DFT results

GFN1-xTB (tight binding) predicts that Ga2PAs (P3m1, trigonal) (+1.5% biaxial strain in the (0001) plane) has an energy relative to the unstrained cell of 4.498 meV/atom and a mean in-plane stress, positive in tension of 2.025 GPa.
PBE gives W2TeO9 (Cmmm) (+3% shear strain between [100] and [001]) an energy relative to the unstrained cell of 2.574 meV/atom and a shear stress of 1.808 GPa.
MACE-MPA-0 (machine-learned potential) gives In4SbAs3 (P-43m, cubic) (+1% biaxial strain in the (001) plane) an energy relative to the unstrained cell of 0.931 meV/atom and a mean in-plane stress, positive in tension of 0.474 GPa.
SevenNet-0 (machine-learned potential) predicts that fcc Ir (Fm-3m, cubic) (-0.75% biaxial strain in the (111) plane) has an energy relative to the unstrained cell of 2.031 meV/atom and a mean in-plane stress, positive in tension of -3.055 GPa.
GFN1-xTB (tight binding) gives W3MoS7Se (P3m1) (+1% biaxial strain in the (0001) plane) an energy relative to the unstrained cell of 2.352 meV/atom and a mean in-plane stress, positive in tension of 2.136 GPa.
PET-OMat-S (machine-learned potential) predicts that Zr3Ti3Hg2 (R32, rhombohedral) (+2% biaxial strain in the (10-10) plane) has an energy relative to the unstrained cell of 9.327 meV/atom and a mean in-plane stress, positive in tension of 3.601 GPa.
PET-OMAD-S (machine-learned potential) predicts that Li2TaNbO6 (Amm2, orthorhombic) (+1.5% biaxial strain in the (100) plane) has an energy relative to the unstrained cell of 2.023 meV/atom and a mean in-plane stress, positive in tension of 1.542 GPa.
PET-MAD-S 1.6+D3(BJ) (machine-learned potential) gives Sb2Se3 (Pnma, orthorhombic) (+1.5% biaxial strain in the (100) plane, other dimensions held) an energy relative to the unstrained cell of 2.664 meV/atom and a mean in-plane stress, positive in tension of 0.972 GPa.
PBE gives Cd2SeSO8 (Pm, monoclinic) (+1% biaxial strain in the (001) plane) an energy relative to the unstrained cell of 0.600 meV/atom and a mean in-plane stress, positive in tension of 0.927 GPa.
PBE gives W3TlO9 (P6mm, hexagonal) (-3.6% biaxial strain in the (10-10) plane) (remark: doubtful) an energy relative to the unstrained cell of 59.09 meV/atom.
PBE predicts that La2PbHfO6 (R-3, rhombohedral) (+3% biaxial strain in the (0001) plane) has an energy relative to the unstrained cell of 22.60 meV/atom and a mean in-plane stress, positive in tension of 7.170 GPa.
PBEsol gives Sn2GePb (P3m1, trigonal) (-3% uniaxial strain along [0001], other dimensions held) (remark: doubtful) an energy relative to the unstrained cell of 8.724 meV/atom.